Compound	Symmetry	Theory	Bulk modulus B [GPa]
Mg₄VO₅ (magnesium vanadium oxide)	P3̄m1	r²SCAN+U	168
Ag₂InAlTe₄ (silver indium aluminum telluride)	I4̄	r2SCAN meta-GGA	44
Pb₃Sb₄O₉	R3c	r2SCAN meta-GGA	25
PoS₂	R3̄m	r²SCAN+D4	29
Al2TiO5	P-1	r2SCAN meta-GGA	228
Cu3Pd2PtO6	Pmna	r2SCAN meta-GGA	177
Sr₂C₁₂HF	P3m1	r2SCAN meta-GGA	117
TeSe₂	P3̄m1	r²SCAN+rVV10	31
HfZr5N4	C2/m	r2SCAN meta-GGA	192
Sr₂Cu₂O₅ (strontium copper oxide)	Pnma	r²SCAN+U	77
AlNbO3	P-6m2	r²SCAN+rVV10	252
MgRu₂Ir₃ intermetallic	P6̄m2	r2SCAN meta-GGA	274
In₂Sb₂Te₅	R3̄m	r²SCAN+rVV10	27
LiBaIrF₆ (lithium barium iridium fluoride)	F4̄3m	r2SCAN meta-GGA	65
ZnSnO2F2	Pmma	r2SCAN meta-GGA	156
YMn₂H₆ (yttrium manganese hydride)	F4̄3m	r2SCAN meta-GGA	96